Compound; Symmetry; Case; Theory; Result
cubic argentous oxide; -; (111)-oriented surface, slab thickness = 8.1 Å; PBEsol; surface energy γ 0.60 J m-2
Hf4ZrN5; I4/mmm, tetragonal; -; r2SCAN; density of states within about 0.4 eV of the Fermi energy 0.293 states/eV per atom